Simulation summary

| formula | space group | case | functional | remark | elastic Debye temperature θ$_D$ [K] |
|---|---|---|---|---|---|
| monoclinic Pd$_6$AgAu$_3$In$_2$ | #8 | - | DFT (PBEsol) | - | 261.1 |
| orthorhombic ordered Hf$_{0.5}$Zr$_{0.5}$O$_2$ | #31 | - | DFT (r2SCAN) | - | 518.8 |
| monoclinic VCu$_4$ | #12 | - | PET-OMat-S (machine-learned potential) | not the ground state | 324.2 |
| tetragonal CuAgB$_2$S$_4$ | #82 | - | PET-MAD-S 1.6+D3(BJ) (machine-learned potential) | - | 430.1 |
| rhombohedral La$_2$RhTe | #166 | - | DFT (PBEsol) | - | 209.8 |
| tetragonal ZrAgAl | #107 | - | DFT (PBEsol) | - | 356.8 |
| tetragonal LaYAgAl | #99 | - | DFT (PBEsol) | - | 240.3 |
| tetragonal HfZrInGa | #99 | - | DFT (PBEsol) | - | 296.3 |
| tetragonal MgLaGe$_2$ | #123 | - | hybrid DFT (HSE06) | - | 301.8 |
| monoclinic FrAgCu$_2$TeSe | #12 | superlattice with a 2 + 2 repeat | DFT (PBEsol) | - | 123.4 |
| orthorhombic KNa$_2$AuSe$_2$ | #58 | - | DFT (PBEsol) | - | 165.0 |
| Nb4Pt | C2/m | - | DFT (PBEsol) | - | 338.8 |